{"compound": "BaLa2Ag2In2", "space_group": "R-3m", "method": "r²SCAN", "electrons per atom (filled shells, Ba 5p)": 5.9, "band centre from the Fermi level (filled shells, Ba 5p) [eV]": -13.98, "electrons per atom (filled shells, La 5d)": 2.3, "band centre from the Fermi level (filled shells, La 5d) [eV]": -1.46, "electrons per atom (filled shells, La 4f)": 0.1, "band centre from the Fermi level (filled shells, La 4f) [eV]": -1.01}